First-principles data

Task: estimate the HSE06 ΔSCF on r2SCAN+rVV10 geometries result for a Cl atom (bonded to Cl, and to N and Hf of the surface) of intact adsorbed Cl2 on aminated m-HfO₂(001) (3.8 μ-NH₂ nm⁻², 3.8 μ-OH nm⁻²) (adsorbed at a surface density of 0.95 × 10¹⁴ per cm²) (remark: not checked against measurements; the surface is metastable, as it has a lower form; at best metastable, as a reacted form is lower; a bond of the surface opens; less sure, as electrons probably drifted into a level that the hole pulls down).
Answer: Cl 2p3/2 binding energy minus that of Cl bonded to Cl in gaseous Cl₂ -3.39 eV